Calculated properties

Ba3SiO [Pnma], (001) surface, 3.7 Å film; SG4; electron affinity 1.84 eV
cubic Laves phase TiCo2, Ge substituting for Ti (GeTi), 12.5% Ge doping; r2SCAN+rVV10; mean density of states in a window of roughly ±0.4 eV centred on E_F 0.997 states/eV per atom; spin polarisation of the electronic states near the Fermi level -34.97 %; net magnetic moment of the simulation cell (spin only) 17.02 μ_B; highest spin moment of any atom 1.532 μ_B
BiGaSnTe [R3m]; r2SCAN+D3(BJ); mean density of states in a window of roughly ±0.4 eV centred on E_F 0.084 states/eV per atom
Ba2Cu2Cd2S5 (100) [C2/m], 6.6-Å-thick slab; DFT (PBEsol); electron affinity 2.34 eV
Lu4S3O4 [Amm2]; DFT (PBEsol); hole conductivity effective mass (directional harmonic mean) 0.762 mₑ
Na2Ga2GeS6 [Fdd2], neutral Ga vacancy (VGa), supercell size: 44 atoms; r2SCAN meta-GGA; net magnetic moment of the simulation cell (spin only) 1 μ_B; highest spin moment of any atom 0.374 μ_B
TiPdIn (10-10) [P63/mmc], 4.0-Å-thick slab; r2SCAN meta-GGA; mean NN distance 2.730 Å; extent of the slab's atomic coordinates along the surface normal 2.828 Å; minimum atomic pair distance r_min 2.709 Å
ordered Y3Sc0.5Ga0.5N4 [R-3m], Si substituting for N (SiN) (site 2 of 4), 1 out of 24; r2SCAN meta-GGA; net magnetic moment of the simulation cell (spin only) 1 μ_B; highest spin moment of any atom 0.364 μ_B
Li6UO6 (hexalithium uranate) [R-3m], (10-11) facet, 15.5-Å-thick slab; HSE06 hybrid DFT; computed VBM–CBM gap 4.13 eV
Sr2CuO3 (distrontium cuprate) [Immm], Sb substituting for Cu (SbCu), 1 out of 5; DFT (PBEsol) (remark: doubtful: the average over energy may be far from the value at the Fermi level itself, and can even change the other way); mean density of states in a window of roughly ±0.4 eV centred on E_F 0.146 states/eV per atom
SrRhF6 (11-20) [R-3m], 7.2-Å-thick slab; HISS; computed VBM–CBM gap 3.70 eV
ordered Mg0.8Cd0.2Te [R3m]; r2SCAN meta-GGA; effective mass of electrons 0.18 mₑ
Co2Pd3Ni [P3m1], (11-20) surface, 6.6 Å film; DFT (PBEsol); magnetic moment 0.88 μB/atom
Hf2PtSe3Te3, neutral Hf vacancy (VHf) (next to 3 Se and 3 Te) in a sheet, 27 atoms per supercell, pure elements as reference; PET-MAD-S 1.6 (machine-learned potential); formation enthalpy 5.70 eV
NaAcPb2S4 (100) [I4/mmm], 5.9-Å-thick slab; HSE06 hybrid DFT; computed VBM–CBM gap 2.69 eV
TiMo11 [Cmmm]; r2SCAN meta-GGA; mean density of states in a window of roughly ±0.4 eV centred on E_F 0.535 states/eV per atom